Computed values

At the r²SCAN level, Ta3NbN2 (space group P3m1) shows a ρ$_{ph}$(300 K) in the ab plane of 22.92 uOhm cm, a phonon-limited resistivity along the c axis at room temperature of 13.79 uOhm cm, a λ of 0.607 and an electron mean free path λ (300 K) of 5.549 nm.

According to PBEsol, Ta$_{2}$Co (space group I4/mcm) has a ρ$_{ph}$(300 K) in the ab plane of 38.42 uOhm cm, a phonon-limited resistivity along the c axis at room temperature of 38.73 uOhm cm, a λ of 0.442 and an electron mean free path λ (300 K) of 3.488 nm.

At the r²SCAN level, BaNiSn$_{2}$Ge (space group I4mm) shows a ρ$_{ph}$(300 K) in the ab plane of 24.46 uOhm cm, a phonon-limited resistivity along the c axis at room temperature of 30.61 uOhm cm, a λ of 0.361 and an electron mean free path λ (300 K) of 8.658 nm.

According to r²SCAN, HfTiPd$_{2}$Cu$_{2}$Al$_{2}$ (space group P$\bar{4}$m2) has a ρ$_{ph}$(300 K) in the ab plane of 39.88 uOhm cm, a phonon-limited resistivity along the c axis at room temperature of 42.97 uOhm cm, a λ of 0.423 and an electron mean free path λ (300 K) of 4.633 nm.